First-principles data

1. amorphous ternary oxide containing gallium and zinc in a mole ratio of 1 to 2, O atom (bonded to 1 Ga and 2 Zn; 3.42 Å from the defect) at interstitial H (charge -1; as a hydroxyl; nearest metals Zn at 2.4 Å, Ga at 2.6 Å, Zn at 2.6 Å, Ga at 2.6 Å and Zn at 3.0 Å): LAK on r2SCAN geometries (remark: such values missed their lab check; a learned potential made the glass; metals trap two of the electrons, and in HSE06 such forms are almost never as stable as charge +1) ¹⁷O quadrupolar coupling constant C_Q 3.62 MHz
2. amorphous In-Ga-Zn-O (In:Ga:Zn = 2:1:3), O atom (bonded to 2 In and 2 Zn; 2.68 Å from the defect) at an O vacancy holding two H (charge 0; as two H on metals; the missing O was bonded to 1 Ga and 3 Zn; nearest metals Zn at 1.9 Å, Zn at 2.0 Å, Zn at 2.5 Å, Ga at 3.2 Å and Zn at 3.3 Å): LAK on r2SCAN geometries (remark: such values missed their lab check; a learned potential made the glass) ¹⁷O quadrupolar coupling constant C_Q 2.88 MHz